{"formula": "amorphous phase of In-Ga-Zn-O with 3:1:2 cation stoichiometry", "case": "O atom (bonded to 1 In, 1 Ga and 1 Zn; 3.92 Å from the defect) at interstitial H (charge -1; as a hydroxyl; nearest metals In at 2.6 Å, In at 2.7 Å, In at 3.0 Å, In at 3.0 Å and In at 3.1 Å)", "xc": "LAK on r²SCAN geometries", "remark": "such values missed their lab check; a learned potential made the glass; the structure isn't a minimum in HSE06; it may ionize in a larger cell; metals trap two of the electrons, and in HSE06 such forms are almost never as stable as charge +1; includes a lasting rearrangement of the glass", "¹⁷O quadrupolar coupling constant C_Q [MHz]": 5.53}
{"formula": "amorphous InGaZnO4", "case": "O atom (bonded to 3 In and 1 Ga; 3.16 Å from the defect) at interstitial H (charge -1; as a hydroxyl; nearest metals Ga at 2.4 Å, Zn at 2.7 Å, In at 2.7 Å, Ga at 2.9 Å and Ga at 3.0 Å)", "xc": "LAK on r²SCAN geometries", "remark": "such values missed their lab check; a learned potential made the glass; metals trap two of the electrons, and in HSE06 such forms are almost never as stable as charge +1; includes a lasting rearrangement of the glass", "¹⁷O quadrupolar coupling constant C_Q [MHz]": 1.59}
{"formula": "amorphous In-Zn mixed oxide with a molar In-to-Zn ratio of 1:3", "case": "O atom (bonded to 1 In and 3 Zn at 1.95 to 2.08 Å), defect-free, quenched sample 3", "xc": "LAK on r²SCAN geometries", "remark": "such values missed their lab check; a learned potential made the glass", "¹⁷O quadrupolar coupling constant C_Q [MHz]": 1.94}
{"formula": "amorphous phase of In-Ga-Zn-O with 1:1:2 cation stoichiometry", "case": "O atom (bonded to 1 In and 2 Zn; 3.52 Å from the defect) at interstitial H (charge -1; as a hydroxyl; nearest metals Zn at 2.3 Å, Zn at 2.5 Å, Zn at 2.6 Å, In at 2.9 Å and Zn at 2.9 Å)", "xc": "LAK on r²SCAN geometries", "remark": "such values missed their lab check; a learned potential made the glass; it may ionize in a larger cell; metals trap two of the electrons, and in HSE06 such forms are almost never as stable as charge +1; includes a lasting rearrangement of the glass", "¹⁷O quadrupolar coupling constant C_Q [MHz]": 3.46}